At the r2SCAN level, Li2O (Fm-3m) shows a calculated direct gap E<sub>g</sub>,dir of 6.355 eV.